Simulation summary

We ran r2SCAN+D4 on Ga4TeSe3 [P63mc] (uniaxially strained by +1.5% along [1-100]) and found that its hole mass (harmonic mean over directions) is 0.216 m_e.